Calculated properties

compound  system  theory  remark  result
gaseous AlMe2(iPr-amd)  name: (N,N'-diisopropylacetamidinato)dimethylaluminium  ωB97M-V//ωB97X-D3(BJ)  the ion is at best metastable  C(2p) character of the attached electron's orbital at the anion's equilibrium geometry 46 %; N(2p) character of the attached electron's orbital at the anion's equilibrium geometry 28 %; H(1s) character of the attached electron's orbital at the anion's equilibrium geometry 8 %; C(2s) character of the attached electron's orbital at the anion's equilibrium geometry 6 %; Al(3p) character of the attached electron's orbital at the anion's equilibrium geometry 5 %; fraction of the excess-electron orbital not spanned by the occupied free-atom shells at the anion equilibrium geometry 7 %
gaseous BMe2(hfac)  name: (hexafluoroacetylacetonato)dimethylborane  ωB97M-V//ωB97X-D3(BJ)  -  C(2p) character of the attached electron's orbital at the anion's equilibrium geometry 65 %; O(2p) character of the attached electron's orbital at the anion's equilibrium geometry 26 %; F(2p) character of the attached electron's orbital at the anion's equilibrium geometry 5 %; r.m.s. radius of the attached electron's orbital in the geometry-optimised anion 1.9 Å